clean (0001) face of Al2O3 in the alpha phase, surface Al atom (bonded to H and 3 O; 0.5 Å above the adsorbate-free surface's top heavy atom) beside the adsorbed product of the step SiH3* → SiH2* + H* (earlier: SiH3(NiPr2) dissociates at its bond to NiPr2), at a coverage of 0.73/nm² | r²SCAN ΔSCF on r²SCAN+rVV10 geometries (remark: its lab check passed, but had no case like this; its calibration, in a metal, may not carry over; the product may have lower forms) | core-level Al 2p3/2 binding energy (from the vacuum level of the adsorbate-free surface, calibrated to one measured line): 77.40 eV
pristine AlN (10-10) facet, surface Al atom (bonded to 3 N, and to N of the adsorbate; level with the adsorbate-free surface's top heavy atom) beside intact adsorbed Hf(NMe2)4, at a coverage of 0.59/nm² | PBEsol ΔSCF on r²SCAN+rVV10 geometries (remark: its lab check passed, but had no case like this; partly dissociated, with a bond stretched by over 18%; its calibration, in a metal, may not carry over) | core-level Al 2p3/2 binding energy (from the vacuum level of the adsorbate-free surface, calibrated to one measured line): 78.01 eV